Relaxed structures from a DFT study of interstitial N at the Si core of the basal 90° Shockley partial in SiC (P63mc)

They can include metastable forms and reference structures, such as a clean host or a free molecule. Learned potentials proposed many of the starting structures, and made any amorphous part.

The defect in the dipole's cell (C448NSi448, charge +2, net moment 1 μB), relaxed in r2SCAN:
897
Lattice="19.5527 -20.1928 -1.5565 17.7566 20.1928 1.5522 0 0 12.3107" pbc="T T T"
C 8.894 -5.499 -0.065
C 17.561 -17.97 -0.012
Si 19.36 -17.343 -0.007
C 19.444 -15.451 -0.009
Si 15.932 -14.797 -0.01
Si 21.237 -14.824 -0.01
C 15.964 -12.909 -0.011
C 21.279 -12.921 -0.012
Si 14.203 -12.274 -0.014
Si 19.509 -12.289 -0.012
Si 24.851 -12.314 -0.018
C 14.204 -10.403 -0.016
C 19.521 -10.395 -0.012
C 24.867 -10.4 -0.013
Si 12.431 -9.787 -0.019
Si 17.744 -9.767 -0.013
Si 23.087 -9.757 -0.011
Si 28.436 -9.775 -0.013
C 12.416 -7.915 -0.022
C 17.727 -7.873 -0.012
C 23.085 -7.841 -0.008
C 28.45 -7.844 -0.005
Si 8.886 -7.345 -0.039
Si 14.176 -7.281 -0.014
Si 19.496 -7.241 -0.01
Si 24.869 -7.202 -0.008
Si 30.249 -7.24 -0.003
C 14.137 -5.405 -0.01
C 19.448 -5.348 -0.007
C 24.852 -5.279 -0.004
C 30.287 -5.333 0.004
Si 10.649 -4.883 -0.021
Si 5.412 -4.806 -0.022
Si 15.881 -4.748 -0.007
Si 21.212 -4.706 -0.008
Si 32.104 -4.72 0.002
Si 26.647 -4.627 0.021
C 10.658 -3.054 -0.01
C 5.492 -2.922 -0.018
C 15.783 -2.857 0.001
C 21.102 -2.807 -0.009
C 32.197 -2.813 0.008
Si 13.994 -2.254 0.003
Si 3.792 -2.235 0.012
Si 19.273 -2.198 -0.003
Si 30.426 -2.173 0.008
Si 24.715 -2.127 -0.006
C 13.791 -0.367 0.028
C 19.061 -0.311 0.003
C 30.647 -0.268 -0.01
C 35.997 -0.308 0.002
C 26.635 -2.659 0.06
C 4.052 -0.344 0.074
Si 5.931 0.245 0.125
Si 11.993 0.228 0.071
Si 27.402 0.544 0.379
Si 9.407 0.204 1.202
C 8.075 -3.023 1.361
Si 25.067 0.549 1.445
C 8.966 2.094 1.413
C 20.221 -17.98 1.536
Si 22.034 -17.362 1.539
C 22.112 -15.466 1.531
C 16.798 -15.435 1.529
Si 23.915 -14.853 1.523
Si 18.58 -14.808 1.529
C 13.322 -12.882 1.526
C 18.619 -12.913 1.528
C 23.95 -12.94 1.522
Si 16.855 -12.281 1.526
Si 22.176 -12.297 1.526
C 11.549 -10.406 1.521
C 16.86 -10.398 1.526
C 22.192 -10.393 1.527
C 27.54 -10.415 1.525
Si 9.774 -9.796 1.516
Si 15.086 -9.775 1.524
Si 20.41 -9.762 1.528
Si 25.762 -9.761 1.527
C 9.768 -7.936 1.506
C 15.068 -7.893 1.524
C 20.399 -7.859 1.529
C 25.768 -7.834 1.532
Si 11.534 -7.32 1.522
Si 16.83 -7.257 1.528
Si 22.175 -7.226 1.53
Si 27.556 -7.203 1.535
C 11.515 -5.461 1.527
C 6.26 -5.449 1.514
C 16.782 -5.37 1.531
C 22.135 -5.324 1.531
C 27.568 -5.273 1.546
Si 8.033 -4.871 1.455
Si 13.248 -4.785 1.528
Si 18.535 -4.726 1.532
Si 23.91 -4.677 1.53
Si 29.398 -4.683 1.543
C 2.89 -2.868 1.543
C 13.174 -2.896 1.541
C 18.425 -2.831 1.536
C 23.816 -2.768 1.521
Si 6.375 -2.354 1.526
Si 11.4 -2.31 1.526
Si 16.617 -2.217 1.542
Si 21.963 -2.177 1.527
Si 33.136 -2.189 1.546
C 21.73 -0.288 1.521
C 33.354 -0.292 1.524
Si 19.902 0.335 1.535
Si 35.16 0.332 1.537
C 14.383 2.176 1.55
C 19.726 2.225 1.538
C 24.921 2.376 1.534
Si 5.177 2.796 1.546
Si 10.751 2.755 1.515
Si 16.15 2.822 1.545
Si 21.458 2.882 1.535
Si 31.852 2.894 1.547
C 5.243 4.697 1.537
C 10.686 4.656 1.531
C 16.066 4.712 1.541
C 21.391 4.76 1.537
C 31.909 4.775 1.543
Si 7.052 5.304 1.51
Si 12.467 5.311 1.539
Si 17.831 5.36 1.539
Si 23.134 5.427 1.54
Si 28.421 5.467 1.541
C 7.075 7.226 1.528
C 12.444 7.221 1.541
C 17.797 7.253 1.54
C 23.115 7.298 1.538
C 28.422 7.324 1.536
Si 10.654 7.844 1.539
Si 16.011 7.869 1.541
Si 21.336 7.901 1.538
Si 26.649 7.929 1.535
C 10.66 9.762 1.545
C 16.009 9.762 1.544
C 21.329 9.774 1.538
C 26.644 9.784 1.53
Si 14.231 10.394 1.546
Si 19.557 10.402 1.541
Si 24.868 10.396 1.534
C 19.574 12.291 1.545
C 24.869 12.259 1.532
Si 16.045 12.925 1.549
Si 21.349 12.906 1.541
C 21.392 14.786 1.543
C 29.466 -2.775 1.553
Si 27.675 -2.123 1.618
C 11.158 -0.421 1.592
C 1.339 -0.316 1.555
C 16.401 -0.331 1.561
Si 3.149 0.304 1.571
Si 14.573 0.284 1.584
Si 29.958 0.397 1.567
C 3.345 2.195 1.553
C 30.066 2.284 1.556
Si 26.659 3.01 1.584
C 26.658 4.851 1.556
C 14.256 12.301 1.551
C 16.101 14.82 1.554
Si 17.897 15.449 1.552
C 18.006 17.346 1.56
Si 16.26 17.989 1.56
C 6.745 -0.519 1.76
C 28.137 -0.252 1.834
C 8.278 -0.525 2.473
Si 8.811 -2.354 2.905
Si 8.886 -7.331 3.041
C 8.883 -5.474 3.018
Si 10.623 -4.827 3.048
Si 24.698 -2.132 3.047
C 24.421 -0.236 3.002
Si 22.549 0.375 3.048
Si 7.939 2.717 2.973
C 7.95 4.639 3.027
C 17.566 -17.966 3.071
Si 19.361 -17.341 3.073
C 19.444 -15.448 3.069
Si 15.948 -14.779 3.068
Si 21.236 -14.823 3.068
C 15.973 -12.897 3.067
C 21.278 -12.92 3.066
Si 14.208 -12.273 3.066
Si 19.509 -12.288 3.067
Si 24.853 -12.316 3.06
C 14.207 -10.403 3.064
C 19.521 -10.395 3.067
C 24.867 -10.401 3.065
Si 12.434 -9.789 3.06
Si 17.743 -9.766 3.067
Si 23.086 -9.759 3.067
Si 28.435 -9.772 3.066
C 12.422 -7.924 3.056
C 17.726 -7.873 3.067
C 23.082 -7.844 3.069
C 28.448 -7.839 3.075
Si 14.178 -7.282 3.061
Si 19.496 -7.241 3.069
Si 24.863 -7.207 3.07
Si 30.243 -7.224 3.081
C 14.141 -5.406 3.063
C 19.448 -5.349 3.071
C 24.84 -5.288 3.072
C 30.272 -5.301 3.094
Si 5.412 -4.812 3.064
Si 15.881 -4.747 3.07
Si 21.212 -4.707 3.071
Si 32.099 -4.711 3.083
Si 26.631 -4.643 3.076
C 5.498 -2.935 3.074
C 10.58 -2.934 3.056
C 15.779 -2.853 3.078
C 21.106 -2.808 3.069
C 32.188 -2.81 3.092
C 26.582 -2.704 3.076
Si 3.787 -2.245 3.083
Si 13.985 -2.248 3.085
Si 19.278 -2.199 3.074
Si 30.422 -2.131 3.09
C 13.704 -0.367 3.14
C 3.968 -0.347 3.114
C 19.074 -0.313 3.073
C 30.803 -0.254 3.061
C 35.999 -0.305 3.085
Si 5.764 0.242 3.149
Si 0.503 0.321 3.099
Si 17.255 0.313 3.086
Si 32.568 0.36 3.072
C 6.063 2.132 3.069
C 11.662 2.118 3.086
C 17.072 2.205 3.08
C 22.352 2.256 3.071
C 32.699 2.252 3.081
C 27.524 2.385 3.13
Si 13.451 2.78 3.089
Si 18.819 2.849 3.075
Si 24.059 2.948 3.088
Si 34.481 2.87 3.08
Si 29.279 3.012 3.092
C 13.376 4.678 3.08
C 18.738 4.733 3.076
C 24.025 4.811 3.08
C 29.293 4.855 3.077
Si 9.756 5.274 3.066
Si 15.153 5.334 3.08
Si 20.49 5.386 3.074
Si 31.068 5.442 3.081
Si 25.772 5.469 3.084
C 9.756 7.202 3.076
C 15.122 7.236 3.081
C 20.46 7.27 3.075
C 25.765 7.326 3.076
Si 7.976 7.855 3.071
Si 13.333 7.853 3.082
Si 18.678 7.884 3.078
Si 23.988 7.924 3.074
Si 29.31 7.928 3.076
C 13.336 9.758 3.085
C 18.673 9.769 3.08
C 23.983 9.783 3.073
Si 11.558 10.402 3.087
Si 16.899 10.398 3.083
Si 22.21 10.403 3.077
C 11.579 12.323 3.096
C 16.922 12.296 3.087
C 22.219 12.279 3.079
Si 13.376 12.935 3.092
Si 18.702 12.921 3.085
Si 23.992 12.878 3.071
C 13.425 14.837 3.099
C 18.757 14.809 3.089
Si 20.543 15.432 3.085
Si 15.234 15.458 3.095
C 15.339 17.358 3.101
Si 18.914 17.98 3.099
Si 11.822 0.219 3.188
Si 27.885 0.591 3.482
Si 8.34 0.214 4.295
C 8.061 -3.003 4.496
Si 29.99 0.548 4.527
C 8.793 2.081 4.504
C 20.216 -17.979 4.614
Si 22.029 -17.359 4.615
C 22.11 -15.464 4.607
C 16.796 -15.437 4.608
Si 23.914 -14.851 4.599
Si 18.579 -14.81 4.61
C 13.318 -12.889 4.604
C 18.619 -12.914 4.607
C 23.949 -12.939 4.599
Si 16.855 -12.281 4.608
Si 22.175 -12.297 4.604
C 11.55 -10.405 4.599
C 16.86 -10.398 4.607
C 22.191 -10.394 4.606
C 27.54 -10.415 4.601
Si 9.774 -9.797 4.592
Si 15.086 -9.774 4.604
Si 20.411 -9.761 4.607
Si 25.762 -9.761 4.605
C 9.769 -7.938 4.58
C 15.067 -7.891 4.603
C 20.399 -7.858 4.608
C 25.765 -7.833 4.61
Si 11.533 -7.318 4.587
Si 16.829 -7.256 4.606
Si 22.176 -7.224 4.609
Si 27.551 -7.195 4.614
C 6.261 -5.455 4.596
C 11.513 -5.455 4.581
C 16.782 -5.37 4.609
C 22.138 -5.32 4.611
C 27.544 -5.255 4.626
Si 8.024 -4.862 4.555
Si 13.254 -4.797 4.603
Si 18.536 -4.726 4.61
Si 23.915 -4.67 4.613
Si 29.35 -4.626 4.617
C 2.893 -2.862 4.624
C 13.188 -2.917 4.613
C 18.426 -2.832 4.612
C 23.832 -2.752 4.611
C 29.343 -2.635 4.619
Si 11.42 -2.363 4.626
Si 6.379 -2.295 4.61
Si 16.619 -2.217 4.616
Si 21.967 -2.173 4.608
Si 33.138 -2.185 4.62
C 16.414 -0.331 4.621
C 21.736 -0.286 4.593
C 33.361 -0.289 4.621
Si 14.598 0.286 4.639
Si 19.903 0.336 4.608
Si 35.161 0.335 4.626
Si 25.102 0.42 4.592
C 3.358 2.19 4.638
C 14.399 2.179 4.622
C 19.719 2.224 4.612
C 24.945 2.308 4.614
C 30.14 2.398 4.622
Si 10.681 2.681 4.599
Si 5.197 2.782 4.63
Si 16.158 2.825 4.618
Si 21.449 2.88 4.608
Si 31.896 2.942 4.622
Si 26.645 3.017 4.625
C 10.653 4.615 4.611
C 5.249 4.687 4.617
C 16.07 4.713 4.617
C 21.387 4.761 4.61
C 31.935 4.809 4.618
C 26.65 4.86 4.625
Si 7.059 5.29 4.589
Si 12.45 5.291 4.616
Si 17.834 5.361 4.615
Si 23.125 5.44 4.607
Si 28.419 5.466 4.62
C 7.077 7.218 4.606
C 12.435 7.21 4.618
C 17.799 7.254 4.617
C 23.11 7.306 4.609
C 28.421 7.326 4.617
Si 10.651 7.845 4.616
Si 16.012 7.869 4.618
Si 21.332 7.905 4.613
Si 26.648 7.937 4.611
C 10.659 9.763 4.622
C 16.009 9.763 4.621
C 21.326 9.777 4.616
C 26.644 9.788 4.607
Si 14.233 10.396 4.623
Si 19.555 10.403 4.619
Si 24.868 10.4 4.61
C 14.258 12.303 4.629
C 19.573 12.291 4.623
C 24.87 12.266 4.608
Si 16.046 12.925 4.627
Si 21.348 12.906 4.619
C 16.103 14.82 4.632
C 21.391 14.785 4.622
Si 17.899 15.45 4.63
C 18.009 17.349 4.638
Si 16.262 17.99 4.639
Si 27.395 -2.102 4.661
C 6.593 -0.4 4.69
C 1.35 -0.316 4.65
C 26.846 -0.251 4.738
Si 3.175 0.299 4.673
C 11.029 -0.534 4.836
C 9.487 -0.553 5.512
Si 8.978 -2.384 5.97
C 19.442 -15.452 6.15
Si 15.931 -14.798 6.145
Si 21.236 -14.825 6.148
C 15.963 -12.91 6.144
C 21.278 -12.922 6.145
Si 14.202 -12.276 6.144
Si 19.508 -12.289 6.146
Si 24.851 -12.314 6.138
C 14.203 -10.404 6.142
C 19.521 -10.396 6.146
C 24.866 -10.399 6.143
Si 12.431 -9.786 6.138
Si 17.744 -9.767 6.146
Si 23.085 -9.758 6.145
Si 28.436 -9.772 6.142
C 12.416 -7.914 6.134
C 17.727 -7.873 6.146
C 23.082 -7.843 6.148
C 28.448 -7.839 6.149
Si 8.886 -7.345 6.117
Si 14.176 -7.281 6.142
Si 19.496 -7.241 6.147
Si 24.863 -7.205 6.15
Si 30.243 -7.223 6.142
C 8.894 -5.499 6.091
C 14.138 -5.405 6.146
C 19.448 -5.348 6.149
C 30.271 -5.3 6.14
Si 10.649 -4.884 6.135
Si 5.412 -4.806 6.134
Si 15.882 -4.748 6.149
Si 21.212 -4.705 6.149
Si 32.093 -4.705 6.149
C 10.658 -3.054 6.146
C 5.492 -2.921 6.138
C 21.104 -2.805 6.148
C 32.172 -2.797 6.146
Si 30.397 -2.123 6.141
C 19.061 -0.311 6.148
C 24.322 -0.227 6.146
C 30.677 -0.227 6.11
Si 22.511 0.375 6.147
Si 32.51 0.366 6.14
C 11.689 2.119 6.142
C 22.335 2.262 6.143
Si 7.95 2.721 6.092
Si 24.032 2.977 6.126
C 7.954 4.643 6.127
C 24.014 4.834 6.135
Si 9.756 5.277 6.145
Si 25.76 5.491 6.145
C 25.761 7.341 6.148
Si 7.976 7.856 6.148
Si 23.985 7.929 6.149
C 23.981 9.787 6.149
C 17.556 -17.97 6.153
Si 19.357 -17.344 6.154
C 24.839 -5.286 6.157
Si 26.629 -4.641 6.184
C 15.784 -2.856 6.156
C 26.578 -2.702 6.236
Si 13.995 -2.254 6.158
Si 3.792 -2.235 6.169
Si 19.275 -2.197 6.151
Si 24.677 -2.119 6.182
C 13.792 -0.367 6.182
C 4.051 -0.343 6.231
C 35.989 -0.305 6.169
Si 11.994 0.228 6.226
Si 0.489 0.323 6.179
Si 17.241 0.313 6.162
C 6.094 2.141 6.186
C 17.067 2.204 6.159
C 32.693 2.252 6.16
C 27.488 2.382 6.168
Si 13.464 2.792 6.152
Si 18.816 2.848 6.153
Si 34.478 2.867 6.164
Si 29.275 2.97 6.163
C 13.381 4.685 6.155
C 18.737 4.733 6.153
C 29.282 4.828 6.161
Si 15.157 5.337 6.155
Si 20.49 5.387 6.15
Si 31.062 5.431 6.157
C 9.757 7.204 6.153
C 15.124 7.237 6.157
C 20.461 7.271 6.153
Si 13.333 7.853 6.156
Si 18.679 7.884 6.156
Si 29.31 7.93 6.154
C 13.336 9.758 6.16
C 18.673 9.769 6.158
Si 11.558 10.402 6.161
Si 16.899 10.399 6.161
Si 22.208 10.404 6.154
C 11.58 12.321 6.167
C 16.923 12.296 6.165
C 22.218 12.279 6.156
Si 13.376 12.936 6.168
Si 18.703 12.921 6.163
Si 23.993 12.875 6.15
C 13.426 14.838 6.173
C 18.758 14.811 6.167
Si 20.543 15.435 6.165
Si 15.234 15.459 6.171
C 15.34 17.359 6.176
Si 18.915 17.981 6.18
Si 5.931 0.245 6.28
Si 27.338 0.566 6.292
Si 9.407 0.205 7.357
C 8.075 -3.023 7.517
Si 8.033 -4.871 7.611
C 8.966 2.094 7.568
C 20.218 -17.982 7.694
Si 22.032 -17.363 7.695
C 22.111 -15.467 7.687
C 16.785 -15.444 7.686
Si 23.914 -14.853 7.679
Si 18.571 -14.813 7.686
C 13.316 -12.896 7.681
C 18.614 -12.917 7.684
C 23.949 -12.94 7.678
Si 16.849 -12.287 7.684
Si 22.176 -12.297 7.683
C 11.549 -10.409 7.678
C 16.858 -10.403 7.683
C 22.192 -10.393 7.684
C 27.541 -10.415 7.679
Si 9.774 -9.799 7.673
Si 15.085 -9.777 7.681
Si 20.411 -9.762 7.685
Si 25.763 -9.761 7.682
C 9.768 -7.937 7.663
C 15.068 -7.894 7.68
C 20.4 -7.858 7.686
C 25.769 -7.833 7.687
Si 11.534 -7.321 7.679
Si 16.83 -7.256 7.684
Si 22.176 -7.223 7.687
Si 27.557 -7.201 7.694
C 11.515 -5.461 7.683
C 6.26 -5.45 7.67
C 16.782 -5.37 7.687
C 22.136 -5.321 7.69
C 27.569 -5.272 7.705
Si 13.248 -4.785 7.684
Si 18.535 -4.725 7.688
Si 23.911 -4.67 7.696
Si 29.399 -4.683 7.695
C 2.889 -2.868 7.699
C 13.174 -2.896 7.696
C 18.426 -2.829 7.691
C 23.809 -2.763 7.706
C 29.469 -2.777 7.698
Si 6.375 -2.354 7.682
Si 11.401 -2.31 7.681
Si 16.617 -2.216 7.697
Si 21.952 -2.168 7.693
Si 33.12 -2.187 7.693
Si 27.681 -2.134 7.721
C 11.159 -0.421 7.747
C 1.337 -0.316 7.714
C 16.402 -0.33 7.714
C 21.684 -0.283 7.676
C 28.198 -0.266 7.664
C 33.308 -0.289 7.7
Si 3.148 0.303 7.727
Si 14.574 0.285 7.738
Si 19.884 0.336 7.687
Si 35.136 0.333 7.705
Si 29.939 0.39 7.691
Si 25.006 0.61 7.668
C 3.345 2.195 7.71
C 14.383 2.177 7.705
C 19.716 2.227 7.69
C 30.07 2.274 7.695
C 24.872 2.451 7.678
Si 5.177 2.796 7.702
Si 10.751 2.755 7.671
Si 16.151 2.822 7.699
Si 21.446 2.887 7.685
Si 31.849 2.89 7.697
Si 26.612 3.091 7.673
C 5.242 4.697 7.693
C 10.686 4.656 7.686
C 16.067 4.712 7.695
C 21.388 4.765 7.689
C 31.908 4.772 7.696
C 26.643 4.906 7.683
Si 7.052 5.304 7.665
Si 12.467 5.311 7.694
Si 17.833 5.36 7.694
Si 23.129 5.438 7.686
Si 28.421 5.473 7.695
C 7.074 7.226 7.683
C 12.443 7.221 7.696
C 17.798 7.253 7.695
C 23.113 7.306 7.689
C 28.424 7.329 7.693
Si 10.653 7.845 7.694
Si 16.011 7.869 7.697
Si 21.334 7.904 7.692
Si 26.648 7.932 7.692
C 10.659 9.763 7.698
C 16.009 9.762 7.699
C 21.327 9.776 7.693
C 26.644 9.787 7.687
Si 14.232 10.394 7.7
Si 19.556 10.403 7.697
Si 24.867 10.396 7.689
C 14.257 12.301 7.704
C 19.574 12.292 7.7
C 24.868 12.26 7.687
Si 16.046 12.926 7.704
Si 21.349 12.907 7.697
C 16.102 14.821 7.709
C 21.392 14.786 7.699
Si 17.897 15.45 7.708
C 18.005 17.347 7.715
Si 16.258 17.991 7.716
C 6.746 -0.52 7.915
C 8.278 -0.525 8.628
Si 27.14 0.662 8.801
Si 8.812 -2.354 9.061
Si 7.939 2.717 9.128
C 17.551 -17.973 9.226
Si 19.353 -17.345 9.229
C 19.439 -15.452 9.225
Si 15.924 -14.803 9.223
Si 21.233 -14.824 9.224
C 15.962 -12.914 9.222
C 21.276 -12.921 9.221
Si 14.201 -12.281 9.221
Si 19.506 -12.29 9.223
Si 24.853 -12.316 9.215
C 14.205 -10.409 9.219
C 19.52 -10.396 9.223
C 24.868 -10.401 9.221
Si 12.433 -9.792 9.216
Si 17.743 -9.768 9.222
Si 23.088 -9.756 9.222
Si 28.436 -9.774 9.221
C 12.422 -7.925 9.212
C 17.726 -7.874 9.223
C 23.087 -7.838 9.225
C 28.45 -7.844 9.23
Si 8.886 -7.333 9.197
Si 14.178 -7.282 9.217
Si 19.496 -7.241 9.224
Si 24.872 -7.198 9.226
Si 30.249 -7.239 9.228
C 8.883 -5.475 9.173
C 14.14 -5.406 9.219
C 19.447 -5.348 9.227
C 24.858 -5.272 9.229
C 30.286 -5.332 9.233
Si 5.412 -4.812 9.22
Si 10.623 -4.828 9.203
Si 15.881 -4.746 9.226
Si 21.211 -4.705 9.228
Si 32.102 -4.719 9.232
Si 26.657 -4.615 9.24
C 5.498 -2.936 9.229
C 10.58 -2.935 9.211
C 15.779 -2.852 9.233
C 21.099 -2.806 9.231
C 32.192 -2.814 9.237
Si 3.787 -2.245 9.238
Si 13.985 -2.247 9.24
Si 19.273 -2.196 9.232
Si 30.423 -2.17 9.247
Si 24.709 -2.093 9.226
C 19.062 -0.31 9.232
C 35.987 -0.307 9.243
C 24.281 -0.209 9.187
Si 17.25 0.314 9.243
Si 22.486 0.381 9.207
C 6.064 2.131 9.225
C 11.663 2.118 9.242
C 17.07 2.206 9.237
C 32.663 2.236 9.242
C 22.327 2.268 9.226
C 27.472 2.421 9.171
Si 13.452 2.78 9.245
Si 18.817 2.85 9.231
Si 34.458 2.86 9.242
Si 24.021 2.993 9.231
Si 29.241 2.957 9.215
C 7.951 4.639 9.182
C 13.376 4.678 9.235
C 18.739 4.735 9.232
C 24.012 4.842 9.236
C 29.28 4.819 9.229
Si 9.756 5.274 9.221
Si 15.154 5.333 9.236
Si 20.491 5.388 9.23
Si 31.052 5.422 9.234
Si 25.768 5.47 9.242
C 9.756 7.202 9.231
C 15.123 7.236 9.236
C 20.462 7.272 9.232
C 25.766 7.326 9.236
Si 7.976 7.855 9.226
Si 13.333 7.853 9.237
Si 18.679 7.884 9.233
Si 23.988 7.922 9.231
Si 29.309 7.924 9.233
C 13.335 9.758 9.239
C 18.673 9.769 9.236
C 23.983 9.782 9.229
Si 11.558 10.403 9.236
Si 16.899 10.399 9.238
Si 22.21 10.402 9.232
C 11.578 12.324 9.238
C 16.922 12.296 9.242
C 22.219 12.278 9.234
Si 13.374 12.937 9.241
Si 18.702 12.921 9.24
Si 23.993 12.877 9.227
C 13.422 14.84 9.243
C 18.757 14.81 9.244
Si 20.542 15.432 9.241
Si 15.23 15.461 9.246
C 15.329 17.363 9.25
C 26.659 -2.636 9.264
C 13.706 -0.366 9.295
C 3.97 -0.348 9.269
C 30.655 -0.268 9.265
Si 5.765 0.242 9.304
Si 11.823 0.219 9.343
Si 0.497 0.32 9.256
Si 32.483 0.349 9.254
Si 18.912 17.98 9.255
N 26.672 0.054 10.317
Si 8.34 0.214 10.45
Si 9.775 -9.8 10.747
C 9.769 -7.94 10.735
Si 11.533 -7.318 10.742
C 11.513 -5.456 10.736
Si 8.024 -4.862 10.71
C 8.061 -3.003 10.651
Si 25.041 0.507 10.698
C 8.794 2.081 10.659
Si 7.06 5.29 10.744
C 20.217 -17.98 10.765
Si 22.03 -17.36 10.768
C 22.11 -15.465 10.76
C 16.786 -15.444 10.762
Si 23.914 -14.851 10.753
Si 18.572 -14.813 10.763
C 13.316 -12.898 10.76
C 18.615 -12.917 10.762
C 23.949 -12.939 10.754
Si 16.85 -12.287 10.76
Si 22.176 -12.296 10.758
C 11.549 -10.411 10.753
C 16.858 -10.402 10.76
C 22.193 -10.392 10.76
C 27.54 -10.417 10.757
Si 15.085 -9.775 10.757
Si 20.412 -9.761 10.761
Si 25.763 -9.761 10.76
C 15.067 -7.892 10.757
C 20.402 -7.857 10.762
C 25.769 -7.832 10.764
Si 16.829 -7.256 10.761
Si 22.179 -7.221 10.763
Si 27.555 -7.198 10.769
C 6.261 -5.456 10.752
C 16.781 -5.37 10.764
C 22.143 -5.317 10.765
C 27.566 -5.259 10.782
Si 13.254 -4.797 10.758
Si 18.534 -4.726 10.766
Si 23.922 -4.666 10.764
Si 29.401 -4.691 10.776
C 2.892 -2.862 10.779
C 13.188 -2.917 10.768
C 18.423 -2.831 10.769
C 23.838 -2.753 10.764
C 29.467 -2.788 10.788
Si 11.42 -2.363 10.781
Si 6.379 -2.295 10.765
Si 16.617 -2.217 10.773
Si 21.965 -2.171 10.765
Si 33.134 -2.194 10.776
C 6.594 -0.401 10.845
C 1.353 -0.317 10.802
C 16.413 -0.331 10.78
C 21.704 -0.284 10.759
C 33.33 -0.298 10.778
Si 3.176 0.299 10.826
Si 14.598 0.287 10.796
Si 19.886 0.337 10.772
Si 35.143 0.33 10.78
Si 29.786 0.411 10.786
C 3.36 2.189 10.793
C 14.399 2.179 10.778
C 19.716 2.227 10.773
C 30.022 2.285 10.773
C 24.9 2.357 10.756
Si 10.682 2.682 10.754
Si 5.197 2.781 10.785
Si 16.158 2.826 10.775
Si 21.446 2.886 10.767
Si 31.822 2.885 10.775
Si 26.64 2.962 10.771
C 10.653 4.616 10.766
C 5.25 4.686 10.772
C 16.071 4.713 10.773
C 21.388 4.764 10.771
C 26.655 4.823 10.776
C 31.899 4.767 10.775
Si 12.45 5.291 10.771
Si 17.835 5.361 10.772
Si 23.127 5.442 10.773
Si 28.417 5.444 10.773
C 7.077 7.218 10.761
C 12.436 7.21 10.773
C 17.799 7.254 10.772
C 23.111 7.307 10.772
C 28.421 7.31 10.771
Si 10.652 7.845 10.771
Si 16.012 7.869 10.774
Si 21.333 7.905 10.772
Si 26.651 7.926 10.771
C 10.66 9.763 10.775
C 16.009 9.763 10.776
C 21.327 9.776 10.772
C 26.645 9.781 10.765
Si 14.232 10.396 10.777
Si 19.556 10.403 10.775
Si 24.869 10.396 10.767
C 14.256 12.303 10.781
C 19.573 12.291 10.778
C 24.87 12.262 10.764
Si 16.045 12.926 10.781
Si 21.348 12.905 10.775
C 16.1 14.822 10.784
C 21.391 14.784 10.777
Si 17.897 15.451 10.784
C 18.004 17.349 10.792
Si 16.255 17.99 10.792
Si 27.667 -2.149 10.855
C 11.029 -0.534 10.991
C 27.901 -0.279 11.097
C 9.487 -0.553 11.668
Si 8.978 -2.383 12.125
C 24.365 -0.241 12.25
Si 7.95 2.721 12.247
Si 0.493 0.321 12.327
Si 17.24 0.313 12.324
Si 32.492 0.349 12.306
Si 22.514 0.38 12.288
C 6.095 2.141 12.341
C 11.689 2.119 12.297
C 17.068 2.204 12.318
C 32.662 2.237 12.312
C 22.347 2.262 12.305
Si 13.464 2.792 12.308
Si 18.817 2.849 12.313
Si 34.46 2.86 12.314
Si 24.049 2.973 12.294
Si 29.245 2.951 12.326
C 7.954 4.643 12.282
C 13.381 4.685 12.311
C 18.738 4.733 12.311
C 24.021 4.824 12.309
C 29.278 4.813 12.318
Si 9.756 5.277 12.3
Si 15.157 5.337 12.31
Si 20.49 5.386 12.31
Si 31.052 5.419 12.314
Si 25.778 5.453 12.314
C 9.758 7.205 12.308
C 15.124 7.237 12.312
C 20.461 7.271 12.31
C 25.769 7.314 12.309
Si 7.977 7.855 12.303
Si 13.334 7.852 12.311
Si 18.679 7.884 12.312
Si 23.991 7.918 12.31
Si 29.308 7.923 12.308
C 13.337 9.756 12.315
C 18.672 9.769 12.314
C 23.985 9.779 12.307
Si 11.559 10.398 12.316
Si 16.898 10.399 12.316
Si 22.211 10.4 12.31
C 11.582 12.314 12.323
C 16.921 12.297 12.319
C 22.22 12.277 12.312
Si 13.376 12.933 12.322
Si 18.702 12.921 12.318
Si 23.994 12.874 12.305
C 13.427 14.835 12.327
C 18.756 14.811 12.321
Si 20.543 15.434 12.319
Si 15.234 15.457 12.326
C 15.338 17.358 12.331
Si 18.914 17.98 12.334
C 27.478 2.355 12.356
